Computed values

hybrid DFT (HSE06) run on rock-salt indium mononitride (space group Fm-3m) finished: net magnetization = 0.00 μB/atom
r2SCAN+rVV10 run on BaCu2Al3 (space group P6/mmm) finished: net magnetization = 0.00 μB/atom
r2SCAN+rVV10 run on Lu2Ni2Al (space group Immm) finished: net magnetization = 0.00 μB/atom
r2SCAN+rVV10 run on SrLa5Se8 (space group I-4) finished: net magnetization = 0.00 μB/atom
DFT (r2SCAN) run on Zr6NiSn2 (space group P-62m) finished: net magnetization = 0.00 μB/atom
r2SCAN+rVV10 run on Au4In3Sn2Sb (space group P3m1) finished: net magnetization = 0.00 μB/atom
HSE06+D3 run on Ag2SnTeS2 (space group Cmc21) finished: net magnetization = 0.00 μB/atom
DFT (r2SCAN) run on Mg8Hg3RhS12 (space group P1) finished: net magnetization = 0.00 μB/atom
DFT (r2SCAN) run on BeB2C2 (space group Pmmn) finished: net magnetization = 0.00 μB/atom
DFT (r2SCAN) run on ZnNi2WO6 (space group R3) finished: net magnetization = 0.00 μB/atom
DFT (r2SCAN) run on NiBeP (space group Pnma) finished: net magnetization = 0.00 μB/atom
r2SCAN+rVV10 run on K4ZrS4 (space group P42/nmc) finished: net magnetization = 0.00 μB/atom
r2SCAN+rVV10 run on Mg2VRh5B2 (space group P4/mbm) (remark: the magnetic order is undecided) finished: net magnetization = 0.00 μB/atom
optB86b-vdW run on ScSCl (space group Pmmn) finished: net magnetization = 0.00 μB/atom
DFT (r2SCAN) run on Ti8C3N2 (space group R-3m) finished: net magnetization = 0.00 μB/atom
DFT (r2SCAN) run on FeAl6 (space group Cmcm) finished: net magnetization = 0.00 μB/atom
r2SCAN+rVV10 run on K4ThO4 (space group P-421c) finished: net magnetization = 0.00 μB/atom
DFT (LDA) run on Sc4ZrN5 (space group Immm) finished: net magnetization = 0.00 μB/atom
HSEsol run on Cs16Ag8Sc7InBr48 (space group Fm-3m) finished: net magnetization = 0.00 μB/atom
DFT (r2SCAN) run on Nb2Cu (space group I4/mmm) finished: net magnetization = 0.00 μB/atom
r2SCAN+rVV10 run on Li2MgCdP2 (space group P-4m2) finished: net magnetization = 0.00 μB/atom
PBE0 run on Mg2MnWO6 (space group R3) finished: net magnetization = 0.00 μB/atom
DFT (r2SCAN) run on Zr5OsIr2 (space group Amm2) finished: net magnetization = 0.00 μB/atom
r2SCAN+rVV10 run on Cs2HfF6 (space group P-3m1) finished: net magnetization = 0.00 μB/atom